{"compound": "rhombohedral Ga₂Al₃N₃P₂", "space_group": "R3m", "system": "Ge(Al) center (next to 1 N), 1 in 12", "method": "HSE06", "density of states within about 0.4 eV of the Fermi level [states/eV per atom]": 0.073}
{"compound": "tetragonal Zr₃In₂Al", "space_group": "P4/mmm", "system": "Tl(Al) center, 1 in 4", "method": "N12", "density of states within about 0.4 eV of the Fermi level [states/eV per atom]": 0.705}
{"compound": "tetragonal Cu₃BiS₄", "space_group": "I4̄2m", "method": "r²SCAN", "density of states within about 0.4 eV of the Fermi level [states/eV per atom]": 0.586}
{"compound": "Co2NiB", "space_group": "C2", "method": "PBEsol", "density of states within about 0.4 eV of the Fermi level [states/eV per atom]": 1.023, "spin polarisation near the Fermi level [%]": -49.58, "largest spin moment on one atom [μB]": 1.411}
{"compound": "Ba5V5O14", "space_group": "P-3m1", "system": "Hf substituting for V (site 2 of 3), 1 in 5", "method": "r²SCAN", "remark": "doubtful", "density of states within about 0.4 eV of the Fermi level [states/eV per atom]": 0.293, "spin polarisation near the Fermi level [%]": 20.85, "net spin moment of the cell [μB]": 3.172, "largest spin moment on one atom [μB]": 1.828}
{"compound": "orthorhombic Y₅Ge₆", "space_group": "Cmmm", "system": "Ga(Ge) center (9-fold site), 16.7% Ga", "method": "HISS", "density of states within about 0.4 eV of the Fermi level [states/eV per atom]": 0.385}
{"compound": "monoclinic FePtCuNi₂", "space_group": "Pm", "method": "PBEsol", "density of states within about 0.4 eV of the Fermi level [states/eV per atom]": 1.165, "spin polarisation near the Fermi level [%]": -42.96, "largest spin moment on one atom [μB]": 2.706, "energy of mixing from FePtNi3 and FePtCu3 in the R3m structure [meV/atom]": 16.63}
{"compound": "monoclinic Ba₂YZrO₆", "space_group": "C2/m", "system": "neutral v(O) center (5-fold site), 30-atom cell", "method": "r²SCAN+D3(BJ)", "density of states within about 0.4 eV of the Fermi level [states/eV per atom]": 0.639}
{"compound": "Ba2Pt5Au5", "space_group": "Pmmm", "method": "r²SCAN", "density of states within about 0.4 eV of the Fermi level [states/eV per atom]": 0.428}
{"compound": "trigonal Y₃NiGa₃Si₂", "space_group": "P31m", "system": "neutral v(Si) center, 27-atom cell", "method": "PBEsol", "density of states within about 0.4 eV of the Fermi level [states/eV per atom]": 0.426}
{"compound": "tetragonal Ca₂MgPt₄Al₃", "space_group": "P4̄m2", "system": "Ag(Mg) center, 1 in 4", "method": "r²SCAN", "density of states within about 0.4 eV of the Fermi level [states/eV per atom]": 0.389}
{"compound": "Ge3Si3C4", "space_group": "Imm2", "system": "In substituting for Ge (site 1 of 3), 1 in 15", "method": "LDA", "density of states within about 0.4 eV of the Fermi level [states/eV per atom]": 0.115}